1. hexagonal GaN, antisite nitrogen on the gallium sublattice, charge -2, spin 1, about C1 symmetry, nucleus: N with 1 N at 1.27 Å and 1 Ga at 1.91 Å, part of the defect and with the most spin: r2SCAN on HSE06 geometries (remark: the state is in doubt; the ground state is unsure; in a test radical the isotropic part was over 25% off the all-electron value) isotropic ¹⁴N hyperfine coupling a 48.8 MHz, axial ¹⁴N hyperfine coupling b (A∥ = a + 2b) -14.8 MHz
2. wurtzite AlN, sodium-for-aluminum substitution, charge +2, spin 1, about C3v symmetry, nucleus: N with 3 Al at 1.89 to 1.92 Å and 1 Na at 2.21 Å, with the most spin, mean of 3 alike: DD-PBE0 on HSE06 geometries (remark: the ground state is unsure; may be spin-contaminated) isotropic ¹⁴N hyperfine coupling a 9.55 MHz, axial ¹⁴N hyperfine coupling b (A∥ = a + 2b) 18.1 MHz, quadrupole coupling eQVzz/h of ¹⁴N 5.68 MHz, net spin on the atom (in its Voronoi cell) 0.772 electrons
3. h-BN in P63/mmc, Mg on B's site next to N on B's site, at the measured lattice, charge 0, spin 1/2, about C1 symmetry, nucleus: N with 3 B at 1.43 to 1.44 Å, 2.87 Å from the atom with the most spin: r2SCAN on HSE06 geometries (remark: in a test radical the isotropic part was over 25% off the all-electron value) isotropic ¹⁴N hyperfine coupling a 2.19 MHz, axial ¹⁴N hyperfine coupling b (A∥ = a + 2b) 1.82 MHz